Simulation summary

tailed-C7 adsorbed on Ru(0001), tailed-C7: a ring of six bare carbon atoms with a seventh on it; rev-vdW-DF2 (remark: this method missed its lab check); formation energy relative to CH4(g) and H2(g): 11.87 eV